Calculated properties

| crystal | symmetry | case | theory | remark | result |
|---|---|---|---|---|---|
| BaWTeO5F2 | P21/c, monoclinic | O-on-F antisite, Wyckoff 4e, x = 0.42, y = 0.03, z = 0.6 | r2SCAN with HSE06 band edges | - | charge-state transition level (0/+) referenced to the VBM 1.34 eV; charge-state transition level (0/+) under the CBM 3.20 eV; charge-state transition level (-/0) referenced to the VBM 1.36 eV; charge-state transition level (-/0) under the CBM 3.18 eV |
| Mg6GaGe2 (013) | Immm, orthorhombic | 3 Mg termination above GaGe2 | DFT-r2SCAN | - | direction-averaged surface stress (tensile positive) 0.8 N/m |
| PdGeSeS2 (001) | C2/m, monoclinic | S termination above Ge | r2SCAN+rVV10 | - | direction-averaged surface stress (tensile positive) 0.1 N/m |
| galaxite (MnAl2O4) | - | (110) facet, half a plane of Al termination above O | r2SCAN+U | - | vertical relaxation of surface aluminum (negative towards the centre of the slab) -0.51 Å |
| BiMnO(AsO4) | P-1, triclinic | - | r2SCAN+U | - | ΔHf -1.69 eV atom⁻¹ |
| rhombohedral BaTiO3 | - | La on the Ti site | DD-RSH-CAM | further charges may be stable | photoluminescence linewidth at 300 K for recombination of a conduction-band electron with the defect in charge state 0 0.71 eV |
| Sr3In(BO3)3 (11-20) | R-3, rhombohedral | SrO termination above Sr | DFT-r2SCAN | - | E − E_VBM of occupied surface states 0.40 eV; direction-averaged surface stress (tensile positive) 0.4 N/m |
| A-La2O3 | - | interstitial F atom, in the growth limit that most favours this defect | r2SCAN with HSE06 band edges | - | defect formation energy with EF halfway between the VBM and CBM 0.31 eV |
| Cu2GaAlSe2S2 | C2, monoclinic | Si on the Ga site | r2SCAN with HSE06 band edges | further charges may be stable | zero-phonon line for hole capture in charge state -1 1.87 eV; E_rel (h⁺ capture at q = -1) 0.73 eV; average vibrational quantum for hole capture by a center of charge -1 16 meV; HR factor S, lower limit (h⁺ capture, charge state -1) 44.7; classical hole capture barrier (q = -1) 0.45 eV; peak emission energy Eem for hole capture at charge -1 (if radiative) 1.14 eV |
| β-Ga2O3 | C2/m, monoclinic | diffusion of interstitial Fe, 3+ charge state, unpaired electrons: 5 | DFT-r2SCAN | - | migration energy barrier along the [0 1 0] direction 0.69 eV; upper-bound migration barrier for 2D percolation within the (1 0 0) plane 1.06 eV; upper-bound estimate of the three-dimensional migration energy barrier 1.08 eV |
| CuTiSn2S5 (010) | Cmc21, orthorhombic | Sn termination above S, S, TiS and Sn | r2SCAN+rVV10 | - | direction-averaged surface stress (tensile positive) 0.7 N/m |
| Ca0.5Sr0.5SiO3 | P-1, triclinic | random mixed crystal | DFT-r2SCAN | - | volume per atom 13.3 Å^3/atom |